Crystal, Case, Method, Kinetic energy of the CuH centre-of-mass motion normal to the surface after 145.28 fs [eV], Kinetic energy of the CuH centre-of-mass motion normal to the surface after 192.39 fs [eV]
initially clean Cu(111) with 1.5 H atoms added per nm², "recoil ejection of CuH from the surface, CuH incl. shared ligands, outward surface-normal recoil of 4.856 eV (one trajectory), 9 Cu-Cu and 2 H-Cu surface bonds, Cu 0.96 Å below the top atom, 0.66 nm² cell, 0 K", r2SCAN molecular dynamics, 0.49, 0.33